First-principles data

Rb3Zn2VF9 [P-3m1]; r2SCAN+U shifted to the HSE06 gap; zero-frequency electronic refractive index: 1.53; high-frequency dielectric constant: 2.34; n(589 nm): 1.54; long-wavelength birefringence: 0.000; Δn at 589 nm: 0.000; V$_{d}$: 84
trigonal Cs$_{2}$TiTa$_{6}$O$_{18}$ [P$\bar{3}$m1, trigonal]; r2SCAN; size of the Ti NMR quadrupolar coupling C$_{Q}$: 0.223 MHz; frequency of the uppermost Ti NQR line: 0.048 MHz; zz component of the Ta electric-field-gradient tensor in its principal axis system: 4.56 ×10²¹ V/m²; (V$_{xx}$ − V$_{yy}$)/V$_{zz}$ at the Ta site: 0.44; size of the Ta NMR quadrupolar coupling C$_{Q}$: 350 MHz; frequency of the uppermost Ta NQR line: 73.5 MHz
monoclinic YAg$_{2}$BiSe$_{4}$ [P2/m, monoclinic]; r2SCAN; minimum Ag–Se interatomic distance: 2.86 Å; minimum Y–Se interatomic distance: 2.89 Å; minimum Bi–Se interatomic distance: 2.94 Å
monoclinic NaBiCl$_{4}$ (sodium tetrachlorobismuthate) [C2/c, monoclinic]; HSE06; calculated lowest direct bandgap: 4.82 eV; calculated E$_{g}$ (with SOC): 3.72 eV; calculated minimum vertical band gap in the presence of SOC: 3.75 eV
orthorhombic KCuGaF$_{6}$ [Pnma, orthorhombic]; r2SCAN+U; number of 4p electrons per gallium atom in filled states: 0.6; barycentre of the filled part of the Ga 4p band referenced to the valence band edge E$_{v}$: -4.07 eV; number of 2p electrons per fluorine atom in filled states: 5.6; barycentre of the filled part of the F 2p band referenced to the valence band edge E$_{v}$: -2.64 eV
MgAgGa4 [F-43m]; r2SCAN; mean net atomic charge of Mg from Bader analysis: 1.54 e; mean net atomic charge of Ag from Bader analysis: -0.17 e; mean net atomic charge of Ga from Bader analysis: -0.34 e
monoclinic SbAtBr$_{2}$ [C2/m, monoclinic]; r2SCAN+rVV10; in-plane m$_{e}$*: 0.41 m_e; electron effective mass for density of states calculations: 0.54 m_e; 300 K effective density of conduction-band states N$_{C}$: 9.9e+18 cm⁻³; energy of the next conduction band above the lowest one: 0.31 eV; m$_{h}$: 0.80 m_e; in-plane hole effective mass: 0.88 m_e
tetragonal Fe$_{2}$Pt$_{3}$Cu [P4/mmm, tetragonal]; r2SCAN; ε″ (interband, 0.5 eV): 27; ε″ (interband, 0.75 eV): 22; ε″ (interband, 1 eV): 23; ε″ (interband, 1.25 eV): 26; ε″ (interband, 1.5 eV): 29; ε″ (interband, 2 eV): 27